Pb4Br4ICl3 (Cm) was studied in DFT (LDA) (remark: doubtful: it includes the strain energy of another functional's geometry), where its alloy formation enthalpy from the P21/m parent compounds PbBrI and PbBrCl equals 30.14 meV per atom.